Simulation summary

crystal	symmetry	theory	computed band gap in the photodiode [eV]
BiRhS	No. 198	HSE06, with r2SCAN's spin-orbit correction	0.81
Sr2Bi2S5	P-3m1	HSE06, with r2SCAN's spin-orbit correction	1.19